Computed values

When intermetallic MnRhNiIn (Pmmm, #47) is calculated with LDA, the density of states N(E) averaged over approximately E_F ± 0.2 eV is 0.429 states/eV per atom, the mean carrier speed at the Fermi energy is 4.304 10⁵ m/s, the degree of spin polarisation around E_F is -9.11 %, the Voigt–Reuss–Hill shear modulus is 73.27 GPa, the E_Hill is 194.3 GPa and the maximum local spin moment is 3.603 μ_B.

When CsCl-type ZnO is calculated with r2SCAN, the density of states N(E) averaged over approximately E_F ± 0.2 eV is 0.061 states/eV per atom.

We ran rMS-RPBEl on intermetallic CrRhAu (P4/nmm, #129) (remark: not the ground state; doubtful) and found that its density of states N(E) averaged over approximately E_F ± 0.2 eV is 0.969 states/eV per atom.

When B2 NiMn is calculated with r2SCAN, the density of states N(E) averaged over approximately E_F ± 0.2 eV is 0.533 states/eV per atom, the mean carrier speed at the Fermi energy is 4.160 10⁵ m/s, the degree of spin polarisation around E_F is -39.80 % and the maximum local spin moment is 3.879 μ_B.

When intermetallic TaFe6Ga (P4/mmm, #123) (ε = +3% along [001], all other strain components zero) is calculated with r2SCAN, the density of states N(E) averaged over approximately E_F ± 0.2 eV is 0.567 states/eV per atom, the degree of spin polarisation around E_F is -36.40 % and the maximum local spin moment is 2.435 μ_B.

We ran HSE06+D3(BJ) on NiSnBi (R-3m) and found that its density of states N(E) averaged over approximately E_F ± 0.2 eV is 0.269 states/eV per atom.

When Co5Ge3 (cobalt germanide) (Cmmm, #65) (+1.2% (010) biaxial strain) is calculated with r2SCAN, the density of states N(E) averaged over approximately E_F ± 0.2 eV is 0.567 states/eV per atom, the degree of spin polarisation around E_F is -1.56 % and the maximum local spin moment is 1.215 μ_B.

When intermetallic Rh5Al3 (Cmmm, #65) ((001) plane strained biaxially by +1%, remaining dimensions unchanged) is calculated with PBEsol, the density of states N(E) averaged over approximately E_F ± 0.2 eV is 0.660 states/eV per atom, the E_strained − E_unstrained is 3.883 meV/atom and the average in-plane stress (tensile positive) is 4.750 GPa.

We ran LDA on Mo5Cr (C2/m) and found that its density of states N(E) averaged over approximately E_F ± 0.2 eV is 0.664 states/eV per atom.

When LaPdCuCd (R3m) (on the lattice of LaPdCuZn) is calculated with HSE06, the density of states N(E) averaged over approximately E_F ± 0.2 eV is 0.455 states/eV per atom and the mean carrier speed at the Fermi energy is 6.044 10⁵ m/s.

When Ag7Si2 (silver silicide) (P-3m1, #164) is calculated with HSE06, the density of states N(E) averaged over approximately E_F ± 0.2 eV is 0.217 states/eV per atom.

We ran PBEsol on CuGe4Se3Te2 (I4mm, #107) (under 1 GPa pressure) and found that its density of states N(E) averaged over approximately E_F ± 0.2 eV is 0.386 states/eV per atom.

We ran vdW-DF-cx on intermetallic Mn2Au3 (I4/mmm, #139) and found that its density of states N(E) averaged over approximately E_F ± 0.2 eV is 0.440 states/eV per atom, its degree of spin polarisation around E_F is -29.54 % and its maximum local spin moment is 3.827 μ_B.

We ran SCAN on Si4CSn3 (Pmm2, #25) (-2% (001) biaxial strain) and found that its density of states N(E) averaged over approximately E_F ± 0.2 eV is 0.123 states/eV per atom.

We ran WC on Al5WCo4 (P4/mmm) and found that its density of states N(E) averaged over approximately E_F ± 0.2 eV is 0.614 states/eV per atom.

When BaAuZn2Ga (I4mm) is calculated with rev-vdW-DF2, the density of states N(E) averaged over approximately E_F ± 0.2 eV is 0.539 states/eV per atom.

We ran r2SCAN on HfCuSiAs (P4/nmm, #129) (+0.75% [001]/[100] shear strain) and found that its density of states N(E) averaged over approximately E_F ± 0.2 eV is 0.158 states/eV per atom, its E_strained − E_unstrained is 0.207 meV/atom and its shear stress τ is 0.562 GPa.

When intermetallic IrPt2NiAl4 (Cmmm, #65) is calculated with TPSS, the density of states N(E) averaged over approximately E_F ± 0.2 eV is 0.341 states/eV per atom.

When BaRuAs (barium ruthenium arsenide) (P4/nmm, #129) is calculated with rVV10+SOC, the density of states N(E) averaged over approximately E_F ± 0.2 eV is 0.754 states/eV per atom.

We ran SG4 on PdPt2AsTe (P21/m, #11) (constrained to the PdNi2AsTe lattice) and found that its density of states N(E) averaged over approximately E_F ± 0.2 eV is 0.515 states/eV per atom.

We ran LDA on Hf3Ni3Ge2Si (P-62m, #189) and found that its density of states N(E) averaged over approximately E_F ± 0.2 eV is 0.502 states/eV per atom.

We ran LDA on intermetallic Sr2MgAl3 (Cm, #8) and found that its density of states N(E) averaged over approximately E_F ± 0.2 eV is 0.495 states/eV per atom.

When intermetallic ZrPdAuIn (F-43m, #216) is calculated with r2SCAN, the density of states N(E) averaged over approximately E_F ± 0.2 eV is 0.418 states/eV per atom and the mean carrier speed at the Fermi energy is 6.165 10⁵ m/s.

When Ni3Cu5 (P4mm) (+2% uniaxial strain along [110]) is calculated with vdW-DF-cx, the density of states N(E) averaged over approximately E_F ± 0.2 eV is 0.950 states/eV per atom.